DFT results

When a neutral vacancy on the sodium sublattice (V$_\text{Na}$) in KNaHg$_{2}$Br$_{6}$ (R-3, No. 148) (40-atom host supercell, chemical potentials taken from the elemental phases) is calculated with AM05 (remark: doubtful: it includes the strain energy of another functional's geometry), the defect formation enthalpy ΔH$_{f}$ is 4.0 eV.

When MnAu2Ag6 (C2/m) is calculated with DFT-LDA (remark: doubtful: it includes the strain energy of another functional's geometry), the formation energy from the elements is 0.1 eV per atom.